Within r2SCAN+rVV10, BiSiTe3 (0001) in R-3 (terminated by 3 Te, with Si beneath, from the bulk band edges) is found to have an electron affinity of 4.01 eV. Within r²SCAN, a (10-10) slab of strontium tin oxide (Sr9Sn3O2) in P-3m1 (terminated by a half layer of Sr, with SrSnO, 2 Sr and SrSn beneath, from the bulk band edges) is found to have an electron affinity of 2.16 eV. Within r2SCAN+rVV10, Ge3F8 (010) in P21/c (terminated by 2 F, with GeF beneath, from the bulk band edges) is found to have an electron affinity of 3.45 eV. KNiGa2(PO4)3·2H2O (20-1) in C2/c (O-terminated, with O, O and O beneath, from the bulk band edges) was studied in r2SCAN+U, where its electron affinity equals 3.24 eV. Within HSE06, trirutile LiNbWO6 (001) (Li-terminated, with 2 O beneath, from the bulk band edges) is found to have an electron affinity of 3.68 eV. Within HSE06, H5As3O10 (111) in P-1 (H-terminated, with a half layer of O, a half layer of O and O beneath, from the bulk band edges) is found to have an electron affinity of 4.35 eV. Within r2SCAN+rVV10, a (100) slab of cesium telluride (Cs2Te2) in Pbam (Cs-terminated, with Te beneath, from the bulk band edges) is found to have an electron affinity of 1.01 eV. The (010) surface of ZrMo2O8 in Pmn21 (ending in half a plane of O over O, Mo, 2 O, Zr, half a plane of O and O, from the bulk band edges) was studied in r²SCAN, where its electron affinity equals 6.68 eV. PdSiS3 (20-1) in C2/m (S-terminated, with Pd beneath, from the bulk band edges) was studied in HSE06, where its electron affinity equals 4.38 eV. The (100) surface of Cu2HgSiSe2S2 in C2 (ending in half a plane of Cu over Se, from the bulk band edges) was studied in HSE06, where its electron affinity equals 4.13 eV. The (20-1) surface of Ge2SeS3 in Cm (ending in S over Se, from the bulk band edges) was studied in r2SCAN+rVV10, where its electron affinity equals 4.54 eV. The (100) surface of Cd2BeO3 in Cmc21 (ending in BeO over O, from the bulk band edges) was studied in r²SCAN, where its electron affinity equals 5.61 eV. The (10-12) surface of CaAl2Si2-type BaCd2As2 in P-3m1 (ending in half a plane of Ba over Cd, from the bulk band edges) was studied in HSE06, where its electron affinity equals 2.46 eV. BaGeO3 (100) in P212121 (Ge-terminated, with Ba2O6 beneath, from the bulk band edges) was studied in r²SCAN, where its electron affinity equals 1.80 eV. InTeI (20-1) in P21/c (I-terminated, with Te and In beneath, from the bulk band edges) was studied in HSE06, where its electron affinity equals 4.20 eV. A (001) slab of barium platinum sulfide (BaPt2S3) in P41212 (terminated by BaS2 (out of BaS3), with 2 Pt beneath, from the bulk band edges) was studied in r²SCAN, where its electron affinity equals 2.54 eV. Within HSE06, a (110) slab of magnesium cadmium zinc selenide (Mg2CdZnSe4) in I-42m (CdZnSe2-terminated, with Se beneath, from the bulk band edges) is found to have an electron affinity of 4.08 eV. A (021) slab of rubidium uranium fluoride (Rb2UF6) in Cmcm (F-terminated, with Rb and 3 F beneath, from the bulk band edges) was studied in r2SCAN+U, where its electron affinity equals 2.66 eV. Within HSE06, Mn3Sb4(N2H4)2(OH)2S8 (001) in P-1 (Sb-terminated, with S, S, Sb and S beneath, from the bulk band edges) is found to have an electron affinity of 3.94 eV. The (11-20) surface of BaZn2F6 in P-31m (ending in 2 F over F, from the bulk band edges) was studied in HSE06, where its electron affinity equals 2.01 eV. A (11-1) slab of potassium bismuth oxide (KBiO2) in C2/c (K-terminated, with O beneath, from the bulk band edges) was studied in r²SCAN, where its electron affinity equals 1.47 eV. The (011) surface of CHKN2 in P212121 (ending in H over NH, from the bulk band edges) was studied in HSE06, where its electron affinity equals 0.27 eV. Within HSE06, SrMnSeO6 (11-20) in P312 (O-terminated, with O and O beneath, from the bulk band edges) is found to have an electron affinity of 4.29 eV. Cu2CdSnTe3S (010) in Cm (CdSnTeS-terminated, with Cu beneath, from the bulk band edges) was studied in r2SCAN+rVV10, where its electron affinity equals 4.82 eV.